DFT results

* ordered W0.5Mo0.5Te2, two-dimensional structure, in-plane strain: -1.2%, biaxial: HSE03 calculated band gap 1.5 eV
* KLaZr2Se6 (P4/mmm), at 4.5 GPa: PBEsol a 5.054 Å, lattice constant c 10.15 Å, mass per unit volume 5.345 g/cc, average nearest-neighbour interatomic distance 2.725 Å, minimum first-shell distance around K 3.573 Å, longest K–neighbour distance in the first coordination sphere 3.851 Å
* NiTa5Sb9 (P4/n): PBE a 8.713 Å, lattice constant c 8.398 Å
* Ag2MnSnS4 (I-42m, tetragonal): PBEsol V/N 23 Å³/atom